DFT results

RPBE//rev-vdW-DF2 run on cyclo-CCHCHCHCHCH adsorbed on Co(0001) (remark: the same calculation in rev-vdW-DF2 missed its lab check) finished: formation energy (against CH4(g) and H2(g)) = 8.26 eV
r2SCAN+rVV10//rev-vdW-DF2 run on COOH* on Rh(111) (remark: the same calculation in rev-vdW-DF2 missed its lab check; the slab's lower magnetic state isn't used) finished: formation energy (against H2O(g), CH4(g) and H2(g)) = 1.21 eV
HSE run on nitrogen-on-oxygen substitutional defect in InGaZnO4 (amorphous, low density, 5.24 g/cm³), average of 3 sites where the defect anion has 2 Ga and 2 Zn neighbors, Fermi level at the CBM, relative to ½N2 and ½O2 (remark: a learned potential made the glass; not checked against measurements, and a related check on crystals missed) finished: formation energy (charge -1) = 3.72 eV
RPBE//rev-vdW-DF2 run on SiIOH adsorbed on Si-terminated hexagonal MoSi2(10-11) (remark: the same calculation in rev-vdW-DF2 missed its lab check) finished: formation energy (against H2O(g), SiH4(g), HI(g) and H2(g)) = -1.67 eV
r²SCAN run on an O vacancy near the interface of amorphous Al2O3 on amorphous In3GaZn2O8, 0.6 Å into the amorphous In3GaZn2O8 from interface 2, at a site bonded to 1 Al + 1 Ga + 1 In, Fermi level at the VBM of amorphous In3GaZn2O8, against O2 molecules (remark: one site in one model; not checked against measurements) finished: formation energy (charge +1) = 3.70 eV, formation energy (charge 0) = 5.12 eV
r2SCAN+rVV10//rev-vdW-DF2 run on Ti(N(CH3)2)* on Al-terminated Al3Ti(110) (remark: the same calculation in rev-vdW-DF2 missed its lab check; the program warned about an electronic state) finished: formation energy (against Ti(s), CH4(g), NH3(g) and H2(g)) = 1.06 eV
RPBE run on missing Ir atom in the fcc Ir(111) surface, non-reconstructed surface (remark: not checked against measurements) finished: formation energy (against the bulk) = 1.45 eV
HSE06 (relaxed in HSE06) run on F on O's site in amorphous In-Ga-Zn oxide (In:Ga:Zn = 3:1:1), at an O site originally bonded to Zn at 1.92 Å, In at 2.06 Å, In at 2.08 Å, Fermi level at the conduction band minimum, against ½F2 and ½O2 (remark: a learned potential made the glass; not checked against measurements; one site in one model) finished: formation energy (charge +1) = -1.26 eV
rev-vdW-DF2 run on Ni(iPr-dad) adsorbed on Ni(111), iPr-dad: 1,4-diisopropyl-1,4-diazabutadiene (remark: this method missed its lab check) finished: formation energy (against Ni(s), CH4(g), NH3(g) and H2(g)) = 6.41 eV
RPBE//rev-vdW-DF2 run on O* on Si-terminated CoSi2(111) with CO* preadsorbed at a coverage of 3.6 nm⁻², periodic surface cell of 1.12 square nanometres (remark: the same calculation in rev-vdW-DF2 missed its lab check on clean surfaces) finished: formation energy (against H2O(g) and H2(g)) = 0.25 eV, change in adsorption energy from the clean surface (positive if weaker) = 0.06 eV
r2SCAN+rVV10//rev-vdW-DF2 run on atomic Al adsorbed on Al-terminated θ-CuAl2(001) precovered with 15.7 Al per nm², periodic surface cell of 1.46 square nanometres (remark: the same calculation in rev-vdW-DF2 missed its lab check on clean surfaces; the surface itself rearranges) finished: formation energy (against Al(s)) = 0.23 eV, change in adsorption energy from the clean surface (positive if weaker) = 0.07 eV
HISS run on peroxide state of self-trapped holes (charge +2) in amorphous In-Ga oxide with cation ratio In:Ga = 1:2, within a few Å of an O atom contributing to the VBM, initially threefold coordinated by In (2.02, 2.08, 2.12 Å), electron chemical potential at the CBM, perfect film as reference (remark: a learned potential made the glass; not checked against measurements, and a related check on crystals missed; one site in one model) finished: formation energy (charge +2) = 4.84 eV
rev-vdW-DF2 run on CH3CHOH adsorbed on the Ru(0001) surface at an ethylbenzene precoverage of 1.3 nm⁻², 1.59 nm² cell, PhEt: ethylbenzene (remark: this method missed its lab check on clean surfaces) finished: formation energy (against CH4(g), H2O(g) and H2(g)) = 1.41 eV
HSE run on hydrogen interstitial (H_i) in amorphous In-Zn oxide with In:Zn = 1:1, mean across 6 OH sites, each with 1 In and 2 Zn next to its O, Fermi level at the bottom of the conduction band, with respect to ½H2 (remark: a learned potential made the glass; not checked against measurements) finished: formation energy (charge +1) = -1.11 eV
rev-vdW-DF2 run on CCCC on the Si-terminated (111) surface of C54-phase TiSi2 (remark: this method missed its lab check; the surface itself rearranges) finished: formation energy (against CH4(g) and H2(g)) = 6.93 eV
optB88-vdW//rev-vdW-DF2 run on CH2CN on the mixed nickel/silicon-terminated NiSi (111) surface (remark: the same calculation in rev-vdW-DF2 missed its lab check) finished: formation energy (against CH4(g), NH3(g) and H2(g)) = 1.97 eV
RPBE//rev-vdW-DF2 run on adsorbed CHCHCHCCH on Si-terminated NiSi2(111) (remark: the same calculation in rev-vdW-DF2 missed its lab check) finished: formation energy (against CH4(g) and H2(g)) = 7.83 eV
rev-vdW-DF2 run on Ir(C2H4)Cp adsorbed on Si-terminated IrSi(011) (axes b < a < c) (remark: this method missed its lab check) finished: formation energy (against Ir(s), CH4(g) and H2(g)) = 6.84 eV
HSE06 (relaxed in HSE06) run on oxygen interstitial in a-In2O3, Fermi level at the CBM, chemical potential set by ½O2, site forming a peroxide-type O–O dimer in the 0 charge state, with In neighbors at 2.12 and 2.20 Å from one atom and 2.17 and 2.21 Å from the other (remark: a learned potential made the glass; not checked against measurements, and a related check on crystals missed; one site in one model) finished: formation energy (charge 0) = 0.93 eV, formation energy (charge -1) = 1.07 eV, formation energy (charge -2) = 0.45 eV
r2SCAN+rVV10//rev-vdW-DF2 run on MoO(NH2)Cl adsorbed on Mo/N-terminated β-Mo2N(001) (remark: the same calculation in rev-vdW-DF2 missed its lab check) finished: formation energy (against Mo(s), HCl(g), NH3(g), H2O(g) and H2(g)) = -3.88 eV
RPBE//rev-vdW-DF2 run on Ta(CH3O)2(NH)* on the N-terminated ε-TaN(10-11) surface (remark: the same calculation in rev-vdW-DF2 missed its lab check) finished: formation energy (against Ta(s), CH4(g), H2O(g), NH3(g) and H2(g)) = -1.39 eV
RPBE//rev-vdW-DF2 run on Ti(CH3CH(CH2)CH3)(N(CH3)2)2Cl adsorbed on Al-terminated γ-TiAl(110) (remark: the same calculation in rev-vdW-DF2 missed its lab check) finished: formation energy (against Ti(s), CH4(g), NH3(g), HCl(g) and H2(g)) = 5.80 eV
r²SCAN run on an interstitial O2 molecule in amorphous In-Ga-Zn oxide (In:Ga:Zn = 10:1:1), at a site beside a void where it rests at charge 0 as a triplet O2 molecule, with O bonded to In at 2.61 Å, and O bonded to Zn at 2.40 Å, Fermi level at the conduction band minimum, against O2 gas (remark: a learned potential made the glass; not checked against measurements, and a related check on crystals missed; without dispersion; one site in one model; in a larger cell the conduction band may take its electrons) finished: formation energy (charge -2) = 0.61 eV
rev-vdW-DF2 run on CH2CHCC* on Mo(321) (remark: this method missed its lab check) finished: formation energy (against CH4(g) and H2(g)) = 2.53 eV